heavily antimony-doped 3C-SiC (F-43m, doping concentration 3.0×10²¹ cm⁻³, 6.25% C-site substitution) (non-SOC calculation, ordered array of neutral impurities, host at its undoped r2SCAN lattice constants) was studied in HSE06 on r²SCAN geometries (remark: not checked against measurements), where its dopant-induced energy shift of the lowest-lying state split from the valence-band edge equals -0.783 eV, its spectral weight of the lowest VBM-derived level equals 41 %, its energy of the second-lowest VBM-derived level in the doped crystal relative to the undoped VBM equals 0.656 eV and its spectral weight of the second-lowest sublevel of the split valence band edge equals 53 %.